DFT results

Formula & System & Theory & Remark & Result \\
\hline
Mg impurity at the (10$\bar{1}$2) symmetric tilt boundary with [1$\bar{2}$10] tilt axis in hexagonal close-packed Ru & one solute atom per 0.69 nm² & r2SCAN & this method missed its lab check & segregation energy from a substitutional site in bulk Ru (negative if bound) (most stable site) -0.59 eV \\
NH3 adsorbed on Mo(110) precovered with 1.7 (Cp) per nm² & 1.75 nm² cell & rev-vdW-DF2 & - & shortest bond from adsorbate N to surface Mo 2.30 Å; longest N-H bond length within the adsorbate 1.03 Å \\
amorphous In-Ga-Zn oxide (In:Ga:Zn = 4:2:3) & Zn atom (bonded to 5 O at 1.99 to 2.17 Å), defect-free, quenched sample 2 & LAK on r2SCAN geometries & such values missed their lab check; a learned potential made the glass & quadrupole coupling C_Q of ⁶⁷Zn 17.3 MHz \\
w-AlN & point defect Al$_{N}$, charge 0, spin 1, about C3v symmetry & r2SCAN on HSE06 geometries & such values missed their lab check; not corrected for spin contamination & zero-field splitting D (spin-spin part only) 3701 MHz; size of the zero-field splitting E (spin-spin part only) 0.00 MHz \\